r²SCAN shifted to the HSE06 gap gives trigonal BaIrV2O8 (P-3, no. 147) a calculated onset above band gap of 0.00 eV, an onset of direct absorption at 10 per μm of 1.28 eV, a direct absorption at 589 nm of 2.3 per μm and an efficiency of an ideal solar cell 0.5 μm thick by direct absorption of 18.4 %. r²SCAN shifted to the HSE06 gap gives trigonal NaLi2LaP2 (P-3m1, no. 164) a calculated onset above band gap of 0.53 eV, an onset of direct absorption at 10 per μm of 2.02 eV, a direct absorption at 589 nm of 14 per μm and an efficiency of an ideal solar cell 0.5 μm thick by direct absorption of 17.5 %.